| Crystal | Symmetry | System | Method | Remark | Result |
|---|---|---|---|---|---|
| HfO2 | Pca2_1, orthorhombic | pair made of silicon replacing hafnium and carbon replacing oxygen (Si_{Hf}–C_{O}), in its lowest form at each charge | HSE06 | the supercell may bias an open shell's anisotropy; its two charges lie on unlike sites or axes; not checked against measurements | transition level above the valence band top at a hydrostatic volume change of -1.5% (+2/+1) 3.189 eV; transition level above the valence band top at a hydrostatic volume change of +1.5% (+2/+1) 3.272 eV; transition level above the valence band top at -2% biaxial strain in the (001) plane (+2/+1) 3.190 eV; transition level above the valence band top at +2% biaxial strain in the (001) plane (+2/+1) 3.361 eV; transition level above the valence band top at -1% strain under uniaxial stress along [100] (+2/+1) 3.030 eV; transition level above the valence band top at +1% strain under uniaxial stress along [100] (+2/+1) 3.413 eV |
| Al(C2H5)Cl* → AlCl* + C2H5* on Al/Sc-terminated Al3Sc(111) | - | - | RPBE//rev-vdW-DF2 | - | activation barrier from the adsorbed reactant 1.25 eV |
| the reaction RuH(PF2)(PF3)2* → RuH(PF2)(PF3)* + PF3* on Ru(0001) | - | - | rev-vdW-DF2 | this method missed its lab check; an earlier saddle may be higher | activation barrier from the adsorbed reactant 0.62 eV |
| the gas-phase dissociative ionization e⁻ + Fe(CO)3(CNMe) → Fe(CO)2(CNMe)⁺ + CO + 2 e⁻ | - | CNMe: methyl isocyanide | r2SCAN-D4//ωB97X-D3(BJ) | not checked against measurements; a ground state's spin is unsure | thermochemical threshold energy at 0 K 8.51 eV |